DFT results

[r2SCAN+rVV10] bare GaAs(110), surface As atom (bonded to 2 Ga, and to O of the adsorbate; 0.2 Å above the adsorbate-free surface's top heavy atom) beside intact adsorbed RuO4, coverage 0.74 per nm² (remark: partly dissociated, with a bond stretched by over 18%; a bond of the surface opens): shortest As–Ga bond length = 2.45 Å, largest bonded As–Ga distance = 2.51 Å, length of the As-O bond to the adsorbed species = 1.87 Å